Formula & Symmetry & System & Theory & Remark & Result \\
\hline
monoclinic Ge4NF4Cl & Cm & ultrathin sheet, layer count 1 & rVV10 & - & computed direct gap E_g,dir 3.264 eV \\
trigonal In5AlP4As2 & P3m1 & As-site Te (next to 4 In), site fraction 1/8 & DFT-r2SCAN & doubtful & substitutional energy 0.90 eV \\